HSE06 gives the Sc–Lu complex (Sc_{Hf}–Lu_{Hf}) in monoclinic HfO2 (-1 charge state, S = 1/2, symmetry close to C1) (remark: this charge is never the stable one) a net spin on all the Hf atoms of -0.01 electrons, a net spin on all the Lu atoms of 0.00 electrons, a net spin on all the O atoms of 1.03 electrons and a net spin on all the Sc atoms of -0.01 electrons.
DD-PBE0 on HSE06 geometries predicts that W on Hf's site next to a vacancy of Hf in HfZrO4 (space group Pc) (polar orthorhombic phase, Hf and Zr in alternate (001) planes, charge -1, spin 1/2, about C1 symmetry) (remark: this charge is never the stable one) has a net spin on all the Hf atoms of -0.01 electrons, a net spin on all the O atoms of 1.02 electrons, a net spin on all the W atoms of 0.00 electrons and a net spin on all the Zr atoms of -0.01 electrons.